First-principles data

* rhombohedral ordered PbTe$_{0.5}$S$_{0.5}$ (No. 166), +1.5% biaxial strain in the (0001) plane: PBE energy relative to the unstrained cell 2.844 meV/atom, mean in-plane stress, positive in tension 0.976 GPa
* monoclinic ordered TiTa$_{0.5}$Nb$_{1.5}$N$_3$ (No. 8), -1.2% biaxial strain in the (100) plane: PET-OMat-S (machine-learned potential) energy relative to the unstrained cell 5.798 meV/atom, mean in-plane stress, positive in tension -7.675 GPa
* SbInSe2Te, sheet, +0.5% biaxial strain in its plane: PET-OMAD-S (machine-learned potential) energy relative to the unstrained cell 0.372 meV/atom, mean in-plane stress, positive in tension 0.408 N/m
* Ba2TiTaO6 (P4/mmm), -2% biaxial strain in the (001) plane: SevenNet-l3i5 (machine-learned potential) energy relative to the unstrained cell 12.21 meV/atom, mean in-plane stress, positive in tension -7.419 GPa
* triclinic Li$_4$O$_5$Te (No. 2), -4.5% biaxial strain in the (010) plane, other dimensions held: MACE-MPA-0 (machine-learned potential) energy relative to the unstrained cell 31.14 meV/atom, mean in-plane stress, positive in tension -13.11 GPa
* trigonal AlAsGa$_2$P$_2$ (No. 156), +2% uniaxial strain along [1-100], other dimensions held: GFN1-xTB (tight binding) energy relative to the unstrained cell 3.154 meV/atom, uniaxial stress, positive in tension 2.260 GPa
* Sc3GaAl2N6 (Amm2), -1.2% biaxial strain in the (100) plane: PET-OMat-S+D3(BJ) (machine-learned potential) energy relative to the unstrained cell 4.097 meV/atom, mean in-plane stress, positive in tension -4.802 GPa
* orthorhombic Ga$_2$InN$_7$Sc$_2$Y$_2$ (No. 44), +2% biaxial strain in the (010) plane, other dimensions held: r²SCAN (remark: doubtful) energy relative to the unstrained cell 13.42 meV/atom
* CsBiF6 (R-3), +1% biaxial strain in the (0001) plane: PET-OMat-S (machine-learned potential) energy relative to the unstrained cell 0.264 meV/atom, mean in-plane stress, positive in tension 0.171 GPa
* TaNbO5 (Pmm2), +3.38% shear strain between [100] and [001]: CHGNet 0.3.0+D3(BJ) (machine-learned potential) energy relative to the unstrained cell 1.831 meV/atom, shear stress 1.242 GPa
* trigonal HfMoN$_2$ (No. 164), -1% biaxial strain in the (11-20) plane: PET-MAD-S 1.6 (machine-learned potential) energy relative to the unstrained cell 3.957 meV/atom, mean in-plane stress, positive in tension -5.575 GPa
* monoclinic ordered W$_{0.5}$Mo$_{0.5}$Si$_2$ (No. 3), +1.6% biaxial strain in the (010) plane: PBEsol energy relative to the unstrained cell 10.48 meV/atom, mean in-plane stress, positive in tension 7.785 GPa